Crystal & System & Theory & Remark & Result \\
\hline
(101)-oriented alpha-cristobalite SiO2 with 4.9 Q3 Si-OH surface sites per nm² & band of the bend of CH bonded to two C and Hf (the 2nd highest in wavenumber of 6 such; one mode per cell) at the reacting site after the step O-Hf(C5H5)(NMe2)2* → O-HfH(C5H5)(NMe2)* + MeN=CH2 (earlier: HfCp(NMe2)3 binds at O-H and loses NMe2 as HNMe2), cell area 1.6 nm² & PBEsol & not checked against measurements; the product may have lower forms & IR intensity per cell with the field normal to the surface 0.4 km/mol \\
the gas-phase reaction WCp2H2 + NH3 → WCpH2(NH2) + CpH & - & transition-state theory on ωB97M(2)//PBE0-D3(BJ) & not checked against measurements; the saddle lies below the separated products; the barrier from the reactants' complex may be much higher & log10 of the pseudo-first-order rate constant in s⁻¹ at 100 Pa of co-reactant and 200 °C -19.8; log10 of the pseudo-first-order rate constant in s⁻¹ at 100 Pa of co-reactant and 300 °C -15.9; log10 of the pseudo-first-order rate constant in s⁻¹ at 100 Pa of co-reactant and 400 °C -13.2 \\
amorphous In2O3 (a-In2O3) & In atom (bonded to 5 O; to 6 O without the defect; 2.54 Å from the defect) at an O vacancy (charge 0; the missing O was bonded to 4 In; nearest metals In at 1.6 Å, In at 1.8 Å, In at 2.2 Å, In at 2.5 Å and In at 3.6 Å) & HSE06 on r2SCAN geometries & such values missed their lab check, which had only other elements; a learned potential made the glass & nuclear quadrupole interaction constant C_Q(¹¹⁵In) 248 MHz \\
V_O–2H complex near the a-SiO2/a-InGaZnO4 interface in model 2 & 0.5 Å into the a-InGaZnO4 from interface 1 & HSE06 & one site in one model; includes a wider rearrangement of the stack; a lower structure may be missing; not checked against measurements & E_bind (>0 if bound) with respect to 2 separate H_i at 5.0 Å inside a-SiO2, EF at the a-InGaZnO4 conduction-band minimum 2.14 eV \\
clean Mo(110) surface & intact adsorbed CF3COOH, at a coverage of 0.89/nm² & r2SCAN on r2SCAN+rVV10 geometries & - & work function with the adsorbate present 4.70 eV \\
two-atom system of uncharged Sc and Ag in free space & sign convention: + for a positive Ag end, state: lowest found & scalar-relativistic r2SCAN & - & dipole moment with the atoms 1.2 Å apart -5.30 D; dipole moment with the atoms 1.3 Å apart -3.77 D; dipole moment with the atoms 1.4 Å apart -4.04 D; dipole moment with the atoms 1.5 Å apart -0.64 D; dipole moment with the atoms 1.6 Å apart -0.87 D; dipole moment with the atoms 1.8 Å apart -1.18 D \\
chlorine-passivated germanium (001) surface with 2×1 periodicity & reaction GeH2(g) + Cl* → GeH2Cl* (insertion in a surface bond) at a surface Ge atom, 2.56 nm² surface cell & ωB97M-V//r2SCAN+rVV10 & not checked against measurements & pre-reaction adsorption energy, negative when bound -1.21 eV; product energy referenced to the separated reactants -2.17 eV \\
non-crystalline InGaZnO4 carrying 6.9 OH per nm² of surface & surface Ga atom (bonded to 5 O; 4.4 Å below the adsorbate-free surface's top heavy atom) beside the adsorbed product of the step O-AlMeCl* + H2O → O-AlCl(OH)* + CH4 (earlier: AlMe2Cl monomer binds at O-H and loses Me as CH4), at a coverage of 0.86/nm² & r2SCAN on r2SCAN+rVV10 geometries & one small patch, and a learned potential made the glass; the surface is metastable, as it has a lower form; the product may have lower forms & ground-state q_Bader(Ga) 1.92 e; q_Bader(Ga) with the core hole (hole charge included) 2.30 e \\
loss of one F atom from adsorbed PF2 to the Al/Co-terminated CoAl(110) surface, leaving PF* and F* & - & rev-vdW-DF2 & not checked against measurements & ΔE_rxn (species adsorbed separately) 0.04 eV \\
clean Co(0001) surface & tetrakis(dimethylamido)hafnium adsorbed on a full inhibitor layer of aniline (bound by aniline → C6H6N* + ½ H2; 2.0 per nm²), less one molecule per cell,, 1.47 nm² supercell & r2SCAN+rVV10 & it binds more strongly between the inhibitors & d_min(H_molecule–Co_surface) 2.33 Å; precursor Hf height relative to the top of the undisturbed layer (highest heavy atom) 2.5 Å; q_Bader of the adsorbed molecule -0.06 e \\
Cu vacancy on Al-terminated D513 Cu2Al3(0001) & most stable rearrangement of the surface atoms found with 1×1 periodicity & RPBE + transition-state theory with r2SCAN vibrations & the same calculation in r2SCAN missed its lab check on pure metals' adatoms; its lowest form is Al vacancy plus Al on Cu's site; a lower path may exist; this form of the face wouldn't be stable in equilibrium; an unusually large prefactor, for which the harmonic approximation is untested & log₁₀(Dd / cm² s⁻¹) at 300 °C -11.8; common logarithm of the surface mass-transport product δD (cm³/s) in stoichiometric material at 100 °C -32.7; common logarithm of the surface mass-transport product δD (cm³/s) in stoichiometric material at 300 °C -23.8; common logarithm of the surface mass-transport product δD (cm³/s) in stoichiometric material at 400 °C -21.4 \\
reaction Rh(acac)3* → Rh(CH3C(O)CHC(CH2)O)(acac)2* + H* on Rh(111) precovered with 23.5 B per nm² & 1.57 nm² cell, acac: acetylacetonate & rev-vdW-DF2 & this method missed its lab check on clean surfaces' barriers; the surface itself rearranges; the layer has a lower arrangement that the search missed; the search may have missed a lower arrangement of the layer & activation energy from the adsorbed reactant 0.92 eV \\
CaBe2Ge2-type Pd2SrSb2 & r2SCAN-optimized geometry & HSE06 + Boltzmann transport with a constant mean free path & not checked against measurements & [ρ(B) − ρ(0)]/ρ(0) (orbital, B ⊥ J, mean of three axes, Bλ = 100 T nm) 3.2 %; [ρ(B) − ρ(0)]/ρ(0) (orbital, B ⊥ J, mean of three axes, Bλ = 1000 T nm) 61 %; longitudinal orbital MR (three-axis average, field × mean free path = 100 T nm) 1.5 %; longitudinal orbital MR (three-axis average, field × mean free path = 1000 T nm) 17 % \\
transition state for diffusion of O into the Si-terminated tetragonal MoSi2(112) surface & 1.2 O/nm², most stable subsurface site at depth ≤ 2.15 Å ↔ most stable site at depth 2.15–4.3 Å & rev-vdW-DF2 & - & lower of the two O vibrational frequencies perpendicular to the path (host atoms fixed) 412 cm⁻¹; frequency ν of the stiffer of the two O vibrations perpendicular to the diffusion path, host held fixed 578 cm⁻¹ \\
surface step TiCl4* + H* ⟶ TiCl3* + HCl* on Al3Ti(110) terminated by Al & - & harmonic transition-state theory on optB88-vdW//rev-vdW-DF2 & the same calculation in rev-vdW-DF2 missed its lab check on barriers & log10 of the site-normalized forward rate constant in s⁻¹ at unit coverages, 200 °C -6.4; log10 of the site-normalized forward rate constant in s⁻¹ at unit coverages, 300 °C -2.8; log10 of the site-normalized forward rate constant in s⁻¹ at unit coverages, 400 °C -0.3; log10 of the site-normalized backward rate constant in s⁻¹ at unit coverages, 300 °C 10.0 \\
clean Ru(0001) surface & reaction [C4H10O3P]* + HfI4 → I* + [C4H10O3P]HfI3* at a full inhibitor layer of butylphosphonic acid (bound by BuPO3H2 → PC4H10O3* + ½ H2; 5.7 per nm²), less one molecule per cell,, 1.57 nm² supercell & optB88-vdW//r2SCAN+rVV10 & not checked against measurements; includes a rearrangement of the surface; the reference layer relaxed to a lower form; the top may be a constrained point on the way into the layer & apparent barrier (transition state vs. separated reactants) 0.78 eV \\